Simulation summary

Task: estimate the rev-vdW-DF2 result for a two-dimensional structure of SnGeS2.
Answer: VBM depth below vacuum 5.0 eV

Task: estimate the PBEsol result for a sheet of HfTiS2Se2.
Answer: VBM depth below vacuum 5.5 eV